DFT results

ωB97M-V//r²SCAN+rVV10 predicts that (cyclopentadienyl)tris(dimethylamido)hafnium adsorbed on a full inhibitor layer of 2,2,6,6-tetramethyl-3,5-heptanedione (enol) (bound by Hthd + OH* → C11H19O2* + H2O; 1.4 per nm²), less one molecule per cell, on amorphous SiO2 with 4.1 OH per nm² (1.45 nm² cell) (remark: not checked against measurements; one patch of a glass that a learned potential made; the slab has a lower form) has an adsorption energy for molecular (undissociated) adsorption, negative if favourable of -1.13 eV.